At the DFT (PBEsol) level, tetragonal MgZn2O3 in I4/mmm (+0.8% (001) biaxial strain) (remark: without LO-TO splitting) shows a highest optical phonon frequency at Γ of 520 cm^-1.
According to WC, orthorhombic In in Cmcm has a density of states N(E) averaged over approximately EF ± 0.4 eV of 0.472 states/eV per atom.
At the MS2 level, tetragonal ordered Mg0.25Cd0.25Zn0.5S in P-42m (-1% (001) biaxial strain) shows a computed lowest direct bandgap of 2.433 eV.
According to hybrid DFT (HSE06), trigonal Zr2TaC3 in P-3m1 has a min. optical phonon freq. at Γ (imag. as negative) of 113.3 cm^-1.
At the DFT (PBEsol) level, orthorhombic RbCsGaF5 in Pmmm shows a min. optical phonon freq. at Γ (imag. as negative) of 52.83 cm^-1, an average ε∞ of 2.093 and a mean long-wavelength refractive index of 1.447.
According to r²SCAN+D3(BJ), trigonal SrV2PdS8 in P-3 (remark: doubtful) has an average ε∞ of 14.08 and a mean long-wavelength refractive index of 3.752.
At the PET-OMAD-S (machine-learned potential) level, TaSi3Ge4 in R3m shows a GH of 28.65 GPa, a modulus of elasticity (Hill average) of 76.71 GPa, an elastic modulus C11 of 114.7 GPa, an elastic modulus C12 of 47.28 GPa, an elastic modulus C13 of 59.99 GPa and an elastic modulus C33 of 164.8 GPa.
At the DFT (r2SCAN) level, tetragonal ordered HgS0.5Te0.5 in I-42d shows a min. optical phonon freq. at Γ (imag. as negative) of 16.65 cm^-1.
According to DFT (PBEsol), Ba2SrInO in P4/mmm has a volume of 30.3 Å3/atom.
At the r²SCAN+D3(BJ) level, orthorhombic InOCl in Pmmn shows a volume of 19.4 Å3/atom.
According to DSH, rhombohedral CaPdBi2O6 in R3 (constrained to the SrPdBi2O6 lattice) has a computed energy band gap of 2.99 eV.
According to PET-MAD-S 1.6 (machine-learned potential), Au4InSn3 in Pmm2 (on the lattice of Au4AgSn3) has a min. optical phonon freq. at Γ (imag. as negative) of 32.67 cm^-1.